| formula | system | functional | remark | result |
|---|---|---|---|---|
| a parallel bilayer of MoSi2N4 with its upper layer shifted 1/6 of the cell's long diagonal from AbBcBbA AbBcBbA stacking | sites lettered from the bottom, anions in capitals, AbBcBbA BcCaCcB is at 1/3 | r2SCAN+rVV10 | not checked against measurements | energy relative to AbBcBbA BcCaCcB stacking 37.64 meV per unit cell; vertical distance between the nearest atomic planes of adjacent layers 3.255 angstrom; electrostatic potential jump from the vacuum below to the vacuum above 26.3 mV |
| parallel bilayer of WSi2N4 midway between AbBcBbA BcCaCcB and AbBcBbA CaAbAaC stacking | sites lettered from the bottom, anions in capitals | HSE06-D3(BJ) on r2SCAN+rVV10 geometries | not checked against measurements; sensitive to the layer spacing, which this method didn't relax | energy relative to AbBcBbA BcCaCcB stacking 17.88 meV per unit cell |
| a parallel bilayer of WSi2N4 on MoSi2N4 with its upper layer shifted 1/6 of the cell's long diagonal from AbBcBbA AbBcBbA stacking | sites lettered from the bottom, anions in capitals, strained to a common lattice, AbBcBbA BcCaCcB is at 1/3 | r2SCAN+rVV10 | not checked against measurements | energy relative to AbBcBbA BcCaCcB stacking 37.92 meV per unit cell; vertical distance between the nearest atomic planes of adjacent layers 3.253 angstrom; electrostatic potential jump from the vacuum below to the vacuum above 27.3 mV |